Simulation summary

Q: What does MACE-MPA-0 (machine-learned potential) give for Ca₃AgGa₃Sn₂ (space group P-62m)?
A: The lowest optical phonon at the zone centre (negative if imaginary) is 45.98 cm⁻¹.

Q: What does PBEsol give for Fe2CoPd3 (space group P4/mmm)?
A: The lowest optical phonon at the zone centre (negative if imaginary) is 84.51 cm⁻¹.